r2SCAN+rVV10 with HSE06 band edges predicts that an Au<sub>Mo</sub> center in molybdenite (molybdenum disulfide) (space group P6<sub>3</sub>/mmc) has a (1+/0) donor level above the valence band of 0.14 eV, a donor ionization energy (1+/0) of 1.33 eV, an acceptor ionization energy (0/1−) of 0.72 eV, a (0/1−) acceptor level below the conduction band of 0.75 eV, a (1−/2−) double acceptor level above the valence band of 1.25 eV and a (1−/2−) double acceptor level below the conduction band of 0.23 eV.

HSE06 hybrid DFT gives a Sr<sub>K</sub> center in tetragonal potassium bifluoride a (1+/0) donor level above the valence band of 9.18 eV and a donor ionization energy (1+/0) of 0.22 eV.